r²SCAN predicts that In2MgN6Si2Zn (P1) has an atomic volume of 12 Å3/atom.